Computed values

Calculations on monoclinic GeSi2O6 in C2 with r²SCAN yield a mean surface energy of the equilibrium morphology of 0.97 J/m², a relative area of the most exposed facet family in the Wulff construction of 50 %, a flatness of the Wulff construction of 2.35 and an energy of formation of a 5 nm nanocrystal of -2.467 eV per atom.